DFT results

Formula; Symmetry; Theory; Result
Pb2ZnNiO6; #146; r²SCAN+U; sizes of spin moments (with spin-orbit coupling, Ni) 1.68 μB
Y5AgSn3; #193; r2SCAN; "sizes of spin moments (with spin-orbit coupling, Y) 0.16 μB; net spin moment (with spin-orbit coupling) 1.57 μB per formula unit"
NiRhPtAl; #119; r2SCAN; "sizes of spin moments (with spin-orbit coupling, Ni) 0.99 μB; sizes of spin moments (with spin-orbit coupling, Rh) 0.39 μB; sizes of spin moments (with spin-orbit coupling, Pt) 0.17 μB; net spin moment (with spin-orbit coupling) 1.46 μB per formula unit"
VCrPt2; P4/mmm; r2SCAN; "sizes of spin moments (with spin-orbit coupling, V) 1.59 μB; sizes of spin moments (with spin-orbit coupling, Cr) 2.86 μB; net spin moment (with spin-orbit coupling) 1.29 μB per formula unit"
Cr2Ti3Sn(PO4)6; P1; r²SCAN+U; sizes of spin moments (with spin-orbit coupling, Cr) 3.23 μB
VSb2F8; #15; r²SCAN+U; "sizes of spin moments (with spin-orbit coupling, V) 2.27 μB; net spin moment (with spin-orbit coupling) 3.00 μB per formula unit"
FePaOsO6; C2/c; r²SCAN+U; "sizes of spin moments (with spin-orbit coupling, Fe) 3.41 μB; sizes of spin moments (with spin-orbit coupling, Os) 1.19 μB; net spin moment (with spin-orbit coupling) 1.10 μB per formula unit"
RaLaCrTiO6; #216; r²SCAN+U; sizes of spin moments (with spin-orbit coupling, Cr) 2.38 μB
W3Mn; #223; r2SCAN; sizes of spin moments (with spin-orbit coupling, Mn) 2.86 μB
Na4Sc3PuS8; #166; r2SCAN; "sizes of spin moments (with spin-orbit coupling, Pu) 4.46 μB; net spin moment (with spin-orbit coupling) 4.85 μB per formula unit"
HgRuBr2F4; #12; r²SCAN+rVV10; sizes of spin moments (with spin-orbit coupling, Ru) 1.14 μB
RbSn2MoF8; #2; r²SCAN+U; sizes of spin moments (with spin-orbit coupling, Mo) 1.73 μB